Simulation summary

ZrTiC (11-20) surface (space group R3m, no. 160), 4.8-Å-thick slab by DFT-PBEsol -> surface energy γ 2.77 J/m²